Si(100) 2×1 with both atoms of every dimer bearing one Cl, etch step Cl2(g) → Cl (held as an anion, near the surface but with no covalent bond to it) + Cl (on the site's own Si and its neighbour Si), with the surface's Si-Si (the named bond) parted (the first reaction of Cl2 near the Si-Si dimer bond of (*Si)2(*SiCl)SiCl), surface unit cell of 1.18 nm² | HSE06-D3(BJ)//r2SCAN+rVV10 with a ωB97M-V cluster correction (remark: not checked against measurements) | adsorption energy before reaction (negative if bound) -0.18 eV | reaction energy (from the separated reactants to the product) 0.08 eV
dissociation step *CCC(C)O → *CCO + *C2 on the (110) facet of Mo | rev-vdW-DF2 (remark: not checked against measurements) | reaction energy (each species adsorbed separately) -0.81 eV
OH⁻ formation from TaO(OH) by gas-phase DEA with loss of neutral TaO | CCSD(T)//ωB97X-D3(BJ) (remark: not checked against measurements) | thermochemical threshold energy at 0 K 3.20 eV
HCHO* → CH<sub>2</sub>* + O* on Al/Sc-terminated Al<sub>3</sub>Sc(111) | RPBE//rev-vdW-DF2 (remark: not checked against measurements) | reaction energy (each species adsorbed separately) -1.83 eV